Computed values

With SOGGA, we obtain for Mg2Zn3Se4Te [R3m] a mean electron effective mass of 0.11 electron masses. Calculations on a V$_{Ge}^{0}$ center (site 3 of 4) in SnSi$_{7}$Ge$_{8}$ [Amm2] (32-atom supercell, referenced to the pure elements) with DFT-PBEsol yield a formation energy of 2.32 eV. Calculations on AlAsO$_{4}$ [Cmmm] with vdW-DF3-opt1 (remark: without LO-TO splitting) yield a highest zone-center phonon frequency of 816 cm⁻¹. Calculations on a Ga$_{Sn}$ center in CrZnSnSe$_{4}$ [Imma] (1-in-4 replacement) with DFT-HSE06 yield a density of states within about 0.4 eV of the Fermi level of 0.212 states/eV per atom, a spin polarisation near the Fermi level of 39.27 %, a net spin moment of the cell of 11.16 μB and a largest spin moment on one atom of 3.155 μB. With r²SCAN+SOC, we obtain for Ga$_{3}$Cu$_{4}$Ca$_{2}$Si [P$\bar{4}$m2] a density of states within about 0.4 eV of the Fermi level of 0.379 states/eV per atom. Calculations on AgMg$_{3}$Ca$_{2}$ [P6$_{3}$/mmc] with vdW-DF3-opt2 yield a density of states within about 0.4 eV of the Fermi level of 0.633 states/eV per atom. With DFT (LDA), we obtain for a V$_{Se}^{0}$ center (site 1 of 2) in Zn$_{3}$Hg$_{3}$Se$_{2}$Te$_{4}$ [Cm] (36-atom supercell, referenced to the pure elements) (remark: doubtful: it includes the strain energy of another functional's geometry) a formation energy of 2.08 eV. With DFT-HSE06, we obtain for the (110) facet of PtTi [P4/mmm] (9.8 Å thick film) a calculated band gap of 0.00 eV. With HSEsol, we obtain for Fe$_{2}$TiSr$_{3}$O$_{9}$ [P$\bar{3}$m1] a largest spin moment on one atom of 3.599 μB. Calculations on NiAg7Au4In4 [P-43m] with DFT-PBEsol yield a volume of 17.4 Å³ per atom. With DFT-PBEsol, we obtain for the (11$\bar{2}$0) facet of AlCr$_{2}$C [R3m] (5.6 Å thick film) a density of states within about 0.2 eV of the Fermi level of 0.841 states/eV per atom, a spin polarisation near the Fermi level of 35.39 % and a largest spin moment on one atom of 1.826 μB. Calculations on FeWV$_{2}$ [Fm$\bar{3}$m] with DFT-HSE06 yield a calculated band gap of 0.00 eV. Calculations on a V$_{La}^{0}$ center (14-fold site) in InAg$_{2}$La$_{5}$ [I4/mcm] (32-atom supercell, referenced to the pure elements) with DFT-r2SCAN yield a formation energy of 1.26 eV. With DFT (LDA), we obtain for a (10$\bar{1}$0)-oriented slab of Ag$_{6}$LaBa$_{2}$ (film thickness ca. 7 Å, Miller–Bravais indices {11-20} in the hexagonal parent, Hg substitution at the outermost Ag positions) a work function of 3.46 eV. With DFT-r2SCAN, we obtain for Li substituting for Cu in SrCuF4 [I4/mcm] (1 in 4) (remark: doubtful) a net spin moment of the cell of 2 μB. Calculations on the (100) surface of CuIn2AsTe2 [I-4m2] (4.4 Å film) with DFT-PBEsol yield an ionization potential of 4.41 eV. With DFT-PBEsol, we obtain for Ru substituting for Fe (next to 8 Al) in Fe4GaAl3 [Pmmm] (1 in 16) a lattice constant a of 2.869 Å, a lattice constant b of 4.032 Å, a lattice constant c of 8.070 Å, a mean distance from the doped site to its 8 nearest neighbours of 2.497 Å and a change in volume per atom of 1.136 %. With DFT (LDA), we obtain for a neutral Zn-on-Ca antisite in Ca2Ir4ZnGa3 [P-4m2] (30-atom cell, from the pure elements) (remark: doubtful: it includes the strain energy of another functional's geometry) a formation energy of 3.14 eV. Calculations on a V$_{Ta}^{0}$ center in NbTa$_{2}$B$_{6}$ [P$\bar{3}$1m] (27 atoms per supercell) with DFT-r2SCAN yield a density of states within about 0.4 eV of the Fermi level of 0.224 states/eV per atom. Calculations on the (110) facet of AuZr$_{8}$ [I4/mmm] (13.5 Å thick film) with r²SCAN+SOC yield a surface energy of 1.76 J/m². Calculations on the (001) facet of Rb$_{2}$SbF$_{5}$ [Cmcm] (16.9 Å thick film) with HISS+SOC yield an electron affinity of 1.31 eV. With DFT-r2SCAN, we obtain for the (100) surface of CdHgS2 [Pna21] (7.2 Å film) an ionization potential of 5.98 eV. With PBEsol+D3(BJ), we obtain for a neutral H interstitial in BPSe4 [I-4] (30-atom cell) a net spin moment of the cell of 1 μB and a largest spin moment on one atom of 0.182 μB. With DFT-r2SCAN, we obtain for a neutral Pd-on-In antisite in La3Pd2CuIn3 [P31m] (27-atom cell) a mean outward shift of the defect site's first shell of neighbours of -0.028 Å and a largest shift of a host atom of 0.107 Å.